[r²SCAN] low-density amorphous structure of InGaZnO4 at 5.53 grams per cubic centimetre, O atom (bonded to 2 In and 1 Zn; 3.50 Å from the defect) at an O vacancy (charge 0; the missing O was bonded to 2 In and 1 Ga; nearest metals Ga at 1.2 Å, In at 1.8 Å, In at 2.6 Å, Ga at 3.3 Å and Zn at 3.6 Å) (remark: such values missed their lab check; a learned potential made the glass): oxygen-17 quadrupolar coupling C_Q = 4.04 MHz, EFG asymmetry parameter η = 0.19